Calculations on gaseous SF6 (name: sulfur hexafluoride) with binary-encounter-Bethe (BEB) theory on G0W0 levels//ωB97X-D3(BJ) (remark: not checked against measurements) yield a total electron-impact ionization cross section at 500 eV of 5.82 Å² and a total electron-impact ionization cross section at 1000 eV of 3.74 Å².